HgZrO3 (mercury zirconium oxide) [Pnma] was studied in DD-RSH-CAM with spin-orbit coupling, where its theoretical excess of the smallest direct bandgap over the fundamental bandgap at the DD-RSH-CAM level equals 0.00 eV. Within DD-RSH-CAM with spin-orbit coupling, Zn8In3Ga5O20 (zinc indium gallium oxide) [R3m] is found to have a theoretical excess of the smallest direct bandgap over the fundamental bandgap at the DD-RSH-CAM level of 0.02 eV. Within DD-RSH-CAM with spin-orbit coupling, MgPdUO6 [P312] is found to have a theoretical excess of the smallest direct bandgap over the fundamental bandgap at the DD-RSH-CAM level of 0.00 eV. LaZnAsTe [P3m1] was studied in DD-RSH-CAM with spin-orbit coupling, where its theoretical excess of the smallest direct bandgap over the fundamental bandgap at the DD-RSH-CAM level equals 0.24 eV. BaAgSF [P4/nmm] was studied in DD-RSH-CAM with spin-orbit coupling, where its theoretical excess of the smallest direct bandgap over the fundamental bandgap at the DD-RSH-CAM level equals 0.00 eV. zinc metavanadate (ZnV2O6) [Cmce] was studied in DD-RSH-CAM with spin-orbit coupling, where its theoretical excess of the smallest direct bandgap over the fundamental bandgap at the DD-RSH-CAM level equals 0.00 eV. Within DD-RSH-CAM with spin-orbit coupling, zinc tin diphosphide (ZnSnP2) [P-4m2] is found to have a theoretical excess of the smallest direct bandgap over the fundamental bandgap at the DD-RSH-CAM level of 0.03 eV. arsenic anhydride (As2O5) [C2/c] was studied in DD-RSH-CAM with spin-orbit coupling, where its theoretical excess of the smallest direct bandgap over the fundamental bandgap at the DD-RSH-CAM level equals 0.19 eV. Within DD-RSH-CAM with spin-orbit coupling, CsTh2As3 [P-3m1] is found to have a theoretical excess of the smallest direct bandgap over the fundamental bandgap at the DD-RSH-CAM level of 0.17 eV. Within DD-RSH-CAM with spin-orbit coupling, Bi2Zn3S6 (bismuth zinc sulfide) [I-43m] is found to have a theoretical excess of the smallest direct bandgap over the fundamental bandgap at the DD-RSH-CAM level of 0.04 eV. Within DD-RSH-CAM with spin-orbit coupling, Lu2BiO3Cl3 [P21/m] is found to have a theoretical excess of the smallest direct bandgap over the fundamental bandgap at the DD-RSH-CAM level of 0.01 eV. Zn3Al2Sn3N8 (zinc aluminum tin nitride) [Pc] was studied in DD-RSH-CAM with spin-orbit coupling, where its theoretical excess of the smallest direct bandgap over the fundamental bandgap at the DD-RSH-CAM level equals 0.00 eV.